Simulation summary

HISS predicts that a 2D sheet of FeCuO in P4/nmm, tetragonal (2 layers) (remark: not the ground state; doubtful: this k-mesh is coarse for a metal) has a work function of 4.44 eV.